Calculated properties

When MoO2Cl2 adsorbed on a full inhibitor layer of butanethiol (bound by BuSH + OH* → C4H9S* + H2O; 5.2 per nm²), less one molecule per cell, on non-crystalline InGaZnO4 with 6.9 surface OH groups per square nanometer (1.16 nm² cell, gas at 10 Pa) is calculated with transition-state theory on r2SCAN+rVV10 (remark: not checked against measurements; one patch of a glass that a learned potential made; the slab has a lower form; with estimated vibrations), the log10 of the equilibrium fractional coverage by the intact molecule, ignoring reactions (400 °C) is -8.6.

We ran r2SCAN+rVV10 on the band of the scissor of SiH2 bonded to C and Cl (one mode per cell) at the reacting site after the step SiH2Cl2(g) → SiH2Cl* + Cl* (at the two atoms of one dimer (bare Si and bare C)) on H/Si(001)-(2×1) (fully covered apart from the reacting sites) (2.4 nm² cell) (remark: the product may have lower forms) and found that its harmonic wavenumber is 951 cm-1 and its harmonic wavenumber with D in place of H is 685 cm-1.